DFT results

We ran DFT (r2SCAN) on maslovite (BiPtTe) and found that its temperature coefficient of resistivity at room temperature is 0.34 % per K, its 77 K resistivity is 7.4 micro-ohm cm, its electrical resistivity ρ at room temperature of a 8 nm wire oriented along the most favourable of the three axes is 66 micro-ohm cm, its current-weighted carrier mean free path ℓ (300 K) is 6.5 nm, its Drude scattering time τ at room temperature is 9.4 fs and its κel at room temperature from the Wiedemann–Franz relation is 21 W/(m·K).
We ran DFT (r2SCAN) on L12 ScPt3 and found that its temperature coefficient of resistivity at room temperature is 0.35 % per K, its 77 K resistivity is 3.0 micro-ohm cm, its electrical resistivity ρ at room temperature of a 8 nm wire oriented along the most favourable of the three axes is 26 micro-ohm cm, its current-weighted carrier mean free path ℓ (300 K) is 8.8 nm, its Drude scattering time τ at room temperature is 12 fs and its κel at room temperature from the Wiedemann–Franz relation is 45 W/(m·K).
When LuHCl in R-3m, no. 166 is calculated with DFT (r2SCAN), the temperature coefficient of resistivity at room temperature is 0.37 % per K, the 77 K resistivity is 17 micro-ohm cm, the electrical resistivity ρ at room temperature of a 8 nm wire oriented along the most favourable of the three axes is 110 micro-ohm cm, the current-weighted carrier mean free path ℓ (300 K) is 11 nm, the Drude scattering time τ at room temperature is 22 fs and the κel at room temperature from the Wiedemann–Franz relation is 7.8 W/(m·K).
We ran DFT (r2SCAN) on TbNi2Si2 in I4/mmm, no. 139 and found that its temperature coefficient of resistivity at room temperature is 0.38 % per K, its 77 K resistivity is 2.4 micro-ohm cm, its electrical resistivity ρ at room temperature of a 8 nm wire oriented along the most favourable of the three axes is 19 micro-ohm cm, its current-weighted carrier mean free path ℓ (300 K) is 7.0 nm, its Drude scattering time τ at room temperature is 11 fs and its κel at room temperature from the Wiedemann–Franz relation is 43 W/(m·K).
We ran PBEsol + SOC on Sc2SiTe in R-3m and found that its temperature coefficient of resistivity at room temperature is 0.39 % per K, its 77 K resistivity is 2.1 micro-ohm cm, its electrical resistivity ρ at room temperature of a 8 nm wire oriented along the most favourable of the three axes is 57 micro-ohm cm, its current-weighted carrier mean free path ℓ (300 K) is 20 nm, its Drude scattering time τ at room temperature is 32 fs and its κel at room temperature from the Wiedemann–Franz relation is 39 W/(m·K).
When MgZrRh4Zn2 in P4/mmm is calculated with DFT (r2SCAN), the temperature coefficient of resistivity at room temperature is 0.36 % per K, the 77 K resistivity is 1.5 micro-ohm cm, the electrical resistivity ρ at room temperature of a 8 nm wire oriented along the most favourable of the three axes is 16 micro-ohm cm, the current-weighted carrier mean free path ℓ (300 K) is 15 nm, the Drude scattering time τ at room temperature is 23 fs and the κel at room temperature from the Wiedemann–Franz relation is 80 W/(m·K).
When scandium monosulfide in P6_3/mmc, no. 194 is calculated with DFT (r2SCAN), the temperature coefficient of resistivity at room temperature is 0.39 % per K, the 77 K resistivity is 5.1 micro-ohm cm, the electrical resistivity ρ at room temperature of a 8 nm wire oriented along the most favourable of the three axes is 56 micro-ohm cm, the current-weighted carrier mean free path ℓ (300 K) is 6.4 nm, the Drude scattering time τ at room temperature is 13 fs and the κel at room temperature from the Wiedemann–Franz relation is 16 W/(m·K).
When CaPdSi in P21/c is calculated with DFT (r2SCAN), the temperature coefficient of resistivity at room temperature is 0.36 % per K, the 77 K resistivity is 11 micro-ohm cm, the electrical resistivity ρ at room temperature of a 8 nm wire oriented along the most favourable of the three axes is 84 micro-ohm cm, the current-weighted carrier mean free path ℓ (300 K) is 4.8 nm, the Drude scattering time τ at room temperature is 8.6 fs and the κel at room temperature from the Wiedemann–Franz relation is 11 W/(m·K).
When Co3SnGe2 in P6/mmm is calculated with DFT (r2SCAN), the temperature coefficient of resistivity at room temperature is 0.36 % per K, the 77 K resistivity is 1.4 micro-ohm cm, the electrical resistivity ρ at room temperature of a 8 nm wire oriented along the most favourable of the three axes is 5.3 micro-ohm cm, the current-weighted carrier mean free path ℓ (300 K) is 12 nm, the Drude scattering time τ at room temperature is 21 fs and the κel at room temperature from the Wiedemann–Franz relation is 82 W/(m·K).
We ran DFT (r2SCAN) on B2 PrMg and found that its temperature coefficient of resistivity at room temperature is 0.35 % per K, its 77 K resistivity is 12 micro-ohm cm, its electrical resistivity ρ at room temperature of a 8 nm wire oriented along the most favourable of the three axes is 68 micro-ohm cm, its current-weighted carrier mean free path ℓ (300 K) is 3.1 nm, its Drude scattering time τ at room temperature is 6.9 fs and its κel at room temperature from the Wiedemann–Franz relation is 13 W/(m·K).
When ordered W0.75Mo0.25 in P4/mmm, no. 123 is calculated with DFT (r2SCAN), the temperature coefficient of resistivity at room temperature is 0.37 % per K, the 77 K resistivity is 0.68 micro-ohm cm, the electrical resistivity ρ at room temperature of a 8 nm wire oriented along the most favourable of the three axes is 15 micro-ohm cm, the current-weighted carrier mean free path ℓ (300 K) is 16 nm, the Drude scattering time τ at room temperature is 16 fs and the κel at room temperature from the Wiedemann–Franz relation is 130 W/(m·K).
When ordered Ta0.8Nb0.2 in I4/m, no. 87 is calculated with DFT (r2SCAN), the temperature coefficient of resistivity at room temperature is 0.35 % per K, the 77 K resistivity is 3.7 micro-ohm cm, the electrical resistivity ρ at room temperature of a 8 nm wire oriented along the most favourable of the three axes is 22 micro-ohm cm, the current-weighted carrier mean free path ℓ (300 K) is 2.7 nm, the Drude scattering time τ at room temperature is 4.1 fs and the κel at room temperature from the Wiedemann–Franz relation is 37 W/(m·K).
When Mg3Ir in P6_3cm, no. 185 is calculated with DFT (r2SCAN), the temperature coefficient of resistivity at room temperature is 0.36 % per K, the 77 K resistivity is 2.2 micro-ohm cm, the electrical resistivity ρ at room temperature of a 8 nm wire oriented along the most favourable of the three axes is 21 micro-ohm cm, the current-weighted carrier mean free path ℓ (300 K) is 16 nm, the Drude scattering time τ at room temperature is 19 fs and the κel at room temperature from the Wiedemann–Franz relation is 58 W/(m·K).
When Pt5ZnP in P4/mmm, no. 123 is calculated with PBEsol + SOC, the temperature coefficient of resistivity at room temperature is 0.35 % per K, the 77 K resistivity is 5.2 micro-ohm cm, the electrical resistivity ρ at room temperature of a 8 nm wire oriented along the most favourable of the three axes is 42 micro-ohm cm, the current-weighted carrier mean free path ℓ (300 K) is 7.1 nm, the Drude scattering time τ at room temperature is 13 fs and the κel at room temperature from the Wiedemann–Franz relation is 27 W/(m·K).
We ran PBEsol + SOC on HfRuPtZn in F-43m, no. 216 and found that its temperature coefficient of resistivity at room temperature is 0.35 % per K, its 77 K resistivity is 2.0 micro-ohm cm, its electrical resistivity ρ at room temperature of a 8 nm wire oriented along the most favourable of the three axes is 87 micro-ohm cm, its current-weighted carrier mean free path ℓ (300 K) is 49 nm, its Drude scattering time τ at room temperature is 71 fs and its κel at room temperature from the Wiedemann–Franz relation is 64 W/(m·K).
When Sc8Te in P-62m, no. 189 is calculated with DFT (r2SCAN), the temperature coefficient of resistivity at room temperature is 0.36 % per K, the 77 K resistivity is 17 micro-ohm cm, the electrical resistivity ρ at room temperature of a 8 nm wire oriented along the most favourable of the three axes is 50 micro-ohm cm, the current-weighted carrier mean free path ℓ (300 K) is 2.2 nm, the Drude scattering time τ at room temperature is 8.6 fs and the κel at room temperature from the Wiedemann–Franz relation is 7.3 W/(m·K).
When Ca2Ni12P7 in P-6, no. 174 is calculated with DFT (r2SCAN), the temperature coefficient of resistivity at room temperature is 0.38 % per K, the 77 K resistivity is 14 micro-ohm cm, the electrical resistivity ρ at room temperature of a 8 nm wire oriented along the most favourable of the three axes is 58 micro-ohm cm, the current-weighted carrier mean free path ℓ (300 K) is 2.0 nm, the Drude scattering time τ at room temperature is 8.0 fs and the κel at room temperature from the Wiedemann–Franz relation is 7.7 W/(m·K).
We ran DFT (r2SCAN) on CsCl-type ScZn and found that its temperature coefficient of resistivity at room temperature is 0.36 % per K, its 77 K resistivity is 3.2 micro-ohm cm, its electrical resistivity ρ at room temperature of a 8 nm wire oriented along the most favourable of the three axes is 31 micro-ohm cm, its current-weighted carrier mean free path ℓ (300 K) is 5.5 nm, its Drude scattering time τ at room temperature is 11 fs and its κel at room temperature from the Wiedemann–Franz relation is 36 W/(m·K).
When InSb2Te4 in R-3m, no. 166 is calculated with PBEsol + SOC, the temperature coefficient of resistivity at room temperature is 0.34 % per K, the 77 K resistivity is 16 micro-ohm cm, the electrical resistivity ρ at room temperature of a 8 nm wire oriented along the most favourable of the three axes is 76 micro-ohm cm, the current-weighted carrier mean free path ℓ (300 K) is 2.8 nm, the Drude scattering time τ at room temperature is 4.4 fs and the κel at room temperature from the Wiedemann–Franz relation is 10 W/(m·K).
When SrPdGe3 in I4mm, no. 107 is calculated with DFT (r2SCAN), the temperature coefficient of resistivity at room temperature is 0.35 % per K, the 77 K resistivity is 3.8 micro-ohm cm, the electrical resistivity ρ at room temperature of a 8 nm wire oriented along the most favourable of the three axes is 33 micro-ohm cm, the current-weighted carrier mean free path ℓ (300 K) is 7.7 nm, the Drude scattering time τ at room temperature is 8.4 fs and the κel at room temperature from the Wiedemann–Franz relation is 35 W/(m·K).
We ran DFT (r2SCAN) on antiperovskite Sc3SnC and found that its temperature coefficient of resistivity at room temperature is 0.41 % per K, its 77 K resistivity is 2.3 micro-ohm cm, its electrical resistivity ρ at room temperature of a 8 nm wire oriented along the most favourable of the three axes is 59 micro-ohm cm, its current-weighted carrier mean free path ℓ (300 K) is 8.0 nm, its Drude scattering time τ at room temperature is 21 fs and its κel at room temperature from the Wiedemann–Franz relation is 29 W/(m·K).
We ran PBEsol + SOC on TaRu3 in P-6m2, no. 187 and found that its temperature coefficient of resistivity at room temperature is 0.36 % per K, its 77 K resistivity is 3.1 micro-ohm cm, its electrical resistivity ρ at room temperature of a 8 nm wire oriented along the most favourable of the three axes is 22 micro-ohm cm, its current-weighted carrier mean free path ℓ (300 K) is 4.3 nm, its Drude scattering time τ at room temperature is 6.6 fs and its κel at room temperature from the Wiedemann–Franz relation is 36 W/(m·K).
When Pr4C2Cl5 in Immm, no. 71 is calculated with DFT (r2SCAN), the temperature coefficient of resistivity at room temperature is 0.37 % per K, the 77 K resistivity is 30 micro-ohm cm, the electrical resistivity ρ at room temperature of a 8 nm wire oriented along the most favourable of the three axes is 69 micro-ohm cm, the current-weighted carrier mean free path ℓ (300 K) is 4.3 nm, the Drude scattering time τ at room temperature is 8.3 fs and the κel at room temperature from the Wiedemann–Franz relation is 4.8 W/(m·K).
When LiCu2P2 in I4/mmm, no. 139 is calculated with DFT (r2SCAN), the temperature coefficient of resistivity at room temperature is 0.38 % per K, the 77 K resistivity is 1.4 micro-ohm cm, the electrical resistivity ρ at room temperature of a 8 nm wire oriented along the most favourable of the three axes is 27 micro-ohm cm, the current-weighted carrier mean free path ℓ (300 K) is 18 nm, the Drude scattering time τ at room temperature is 20 fs and the κel at room temperature from the Wiedemann–Franz relation is 73 W/(m·K).